| Compound | Symmetry | System | Functional | Specific surface energy [J m-2] |
|---|---|---|---|---|
| NaICl2 | P63/mmc | (10-10) surface, 11.4 Å film | HSE06 | 0.07 |